Sb2Se2Te (space group R-3m, no. 166), Ni incorporated on the Sb sublattice, 1 out of 26; r²SCAN+rVV10; unit cell dimension a 4.098 Å; cell parameter along the c axis 29.52 Å; doped-site bond distance d_avg, averaged over the 6 nearest neighbours 2.696 Å; atomic volume change ΔΩ/Ω0 -1.371 %
Sn2Ge5Si5 (space group P-4m2, no. 115), neutral Ge on the Si site (next to 4 Sn), 48-atom host supercell, chemical potentials taken from the elemental phases; AM05 (remark: doubtful: it includes the strain energy of another functional's geometry); defect formation energy -0.16 eV
Sc2S2BrI, neutral vacant I site in a sheet, 36-atom host supercell, chemical potentials taken from the elemental phases; r²SCAN+D3(BJ); defect formation energy 2.90 eV
CaRhSn2, (001)-cut slab, thickness t ≈ 15 Å; GGA-PBEsol (remark: doubtful); electronic density of states near the Fermi level (within about 0.2 eV) 0.451 states/eV per atom
GaAl2PSb2 (space group Cm, no. 8), Ge incorporated on the P sublattice, 1 out of 6; r²SCAN; unit cell dimension a 13.93 Å; cell length b 4.170 Å; cell parameter along the c axis 5.984 Å; doped-site bond distance d_avg, averaged over the 4 nearest neighbours 2.444 Å; atomic volume change ΔΩ/Ω0 0.741 %
CoP2O7 (space group C2, no. 5), N incorporated on the O sublattice (site 1 of 4), 1 out of 21; GGA-PBEsol; electronic density of states near the Fermi level (within about 0.4 eV) 0.415 states/eV per atom; spin polarisation near the Fermi level -52.74 %; net spin magnetization integrated over the cell 3.98 μB; highest spin moment of any atom 0.674 μB
TaRuRh2 (space group P4/mmm, no. 123), Ir incorporated on the Ru sublattice, 1 out of 8; HSE06; electronic density of states near the Fermi level (within about 0.4 eV) 0.465 states/eV per atom
LaAg3Zn2 (space group P63/mmc); GGA-PBEsol; bulk modulus K 80 GPa
spinel NiCo2S4, neutral vacant Ni site, simulation box of 28 atoms; PBEsol+DMFT; largest screened d-shell local moment in the paramagnetic phase 0.138 μB; max. d-shell μ_inst 1.351 μB
CrRu2 (space group P6_3/mmc, no. 194), (10-10) slab, 14.2 Å thin film; MVS (remark: doubtful); electronic density of states near the Fermi level (within about 0.2 eV) 0.835 states/eV per atom; spin polarisation near the Fermi level 11.15 %; highest spin moment of any atom 3.339 μB
Cu2InSi (space group P2_1/m, no. 11), (001) slab, 12.5 Å thin film; r²SCAN; electronic density of states near the Fermi level (within about 0.2 eV) 0.340 states/eV per atom
Co7Ni2Cu (space group P3m1); AM05 (remark: doubtful: it includes the strain energy of another functional's geometry); ΔHf 0.03 eV atom⁻¹
Ag7Cu2 (space group R-3, no. 148), neutral vacant Ag site (next to 6 Ag and 6 Cu), Cu-rich environment, 36 atoms per supercell; PET-OMat-S (machine-learned potential); defect formation energy 0.80 eV
ordered In0.5Ga0.5N (space group R3m, no. 160), neutral In on the Ga site, 28-atom host supercell, chemical potentials taken from the elemental phases; PET-OMAD-S+D3(BJ) (machine-learned potential); defect formation energy 0.95 eV
TaNbCu2Al2 (space group Amm2, no. 38), neutral vacant Nb site, 36-atom host supercell, chemical potentials taken from the elemental phases; r²SCAN; defect formation energy 3.19 eV
Ag2ZnSnS4 (space group I-42m, no. 121), Pt incorporated on the Sn sublattice, 1 out of 4; LDA (remark: doubtful: it includes the strain energy of another functional's geometry); ΔE_sub 2.02 eV